Simulation summary

LaY3Co2In2 (Cm), biaxial ε∥ = +2%, (001) plane
functional: r2SCAN meta-GGA
longest La bond length in the first coordination shell: 2.505 angstrom
strain component in the direction normal to (001): -1.305 %

La2Pd2Ag (Cmmm)
functional: r2SCAN meta-GGA
longest La bond length in the first coordination shell: 3.476 angstrom

La2ScInO6 (P21/c), at 3 GPa
functional: HSE06 hybrid DFT
longest La bond length in the first coordination shell: 2.939 angstrom
volume change: -1.753 %

La8P4Se2S (C2/m), -1.6% strain applied along the [010] axis
functional: r2SCAN meta-GGA
longest La bond length in the first coordination shell: 3.049 angstrom
average strain perpendicular to the loading direction: 0.239 %